When a film of SrWO₄(001) [I4₁/a] on AlGa₃N₄(010) [Cm] [wurtzite (11-20)] is calculated with r2SCAN+rVV10 with HSE06 band edges, the valence band step from the substrate to the film is -1.87 eV and the conduction band step from the substrate to the film is 0.343 eV.

We ran r2SCAN+rVV10 with HSE06 band edges on a film of Ga₂Se₃(010) [Cc] on AlInP₂(100) [P4̄m2] [zincblende (110)] and found that its valence band step from the substrate to the film is -0.455 eV and its conduction band step from the substrate to the film is -0.586 eV.

When a film of MoTe₂(0001) [P6₃/mmc] on MgTe₂O₅(010) [Pbcn] is calculated with r2SCAN+rVV10 with HSE06 band edges, the valence band step from the substrate to the film is 1.10 eV and the conduction band step from the substrate to the film is -0.962 eV.

When a film of CaS(100) [Fm3̄m] on ThOS(001) [P4/nmm], coincidence cell 2 is calculated with r2SCAN+rVV10 with HSE06 band edges, the valence band step from the substrate to the film is 1.29 eV and the conduction band step from the substrate to the film is 2.84 eV.

When a film of BaTi₂O₅(101̄) [C2] on BaMgF₄(010) [Cmc2₁] is calculated with r2SCAN+rVV10 with HSE06 band edges, the valence band step from the substrate to the film is 3.06 eV and the conduction band step from the substrate to the film is -2.84 eV.

When a film of PbSe(100) [Fm3̄m] on Li₂AgSb(100) [F4̄3m] is calculated with r2SCAN+rVV10 with HSE06 band edges, the valence band step from the substrate to the film is -1.28 eV and the conduction band step from the substrate to the film is -1.63 eV.

When P21 HfZrO4(001) [ferroelectric hafnia (100)] on Pnma Ca2Sn(001) is calculated with r2SCAN+rVV10 with HSE06 band edges, the valence band step from the substrate to the film is -4.83 eV and the conduction band step from the substrate to the film is 0.510 eV.

In experiments on the interface of Si with Si0.5Ge0.5, the valence band offset is 360 meV (Si0.5Ge0.5's edge is the higher, film, strained, on unstrained Si (y = 0), error 60 meV, in situ x-ray photoemission) and the conduction band offset is 30 meV (Si0.5Ge0.5's edge is the higher, film, strained, on unstrained Si (y = 0), error 60 meV, in situ x-ray photoemission). When a film of Si(110) [Fd3̄m] on SiGe(110) [F4̄3m] is calculated with r2SCAN+rVV10 with HSE06 band edges, the valence band step from the substrate to the film is -0.484 eV and the conduction band step from the substrate to the film is -0.377 eV.

When a film of GeTe(100) [Fm3̄m] on PrOBr(001) [P4/nmm] is calculated with r2SCAN+rVV10 with HSE06 band edges (remark: 4f levels left out), the valence band step from the substrate to the film is 3.50 eV and the conduction band step from the substrate to the film is -1.60 eV.

We ran r2SCAN+rVV10 with HSE06 band edges on a film of IrF₃(0001) [R3̄c] on Si(111) [Fd3̄m] and found that its valence band step from the substrate to the film is -0.936 eV and its conduction band step from the substrate to the film is 1.18 eV.

When a film of MgO(100) [Fm3̄m] on MgSe(100) [Fm3̄m] is calculated with r2SCAN+rVV10 with HSE06 band edges, the valence band step from the substrate to the film is -1.57 eV and the conduction band step from the substrate to the film is 2.58 eV.

When a film of GaN(112̄0) [P6₃mc] on BiTaO₄(010) [Pnna] is calculated with r2SCAN+rVV10 with HSE06 band edges, the valence band step from the substrate to the film is 1.50 eV and the conduction band step from the substrate to the film is 0.484 eV.